With DFT-HSE06, we obtain for substitutional ruthenium on the gallium site (Ru_{Ga}) in GaN (charge -1, spin 2, about Cs symmetry, nucleus: Ru with 4 N at 2.13 to 2.16 Å, part of the defect and with the most spin) (remark: transition-metal guests' couplings missed their lab check; the ground state is unsure; the orbital term is left out, and may be large) a principal ¹⁰¹Ru hyperfine coupling constant of smallest magnitude of 46.4 MHz, an A(¹⁰¹Ru) principal component of intermediate magnitude of 72.6 MHz, a largest-magnitude principal value of the ¹⁰¹Ru hyperfine tensor of 72.9 MHz and a core-polarisation contribution to the isotropic ¹⁰¹Ru hyperfine constant of 18.1 MHz.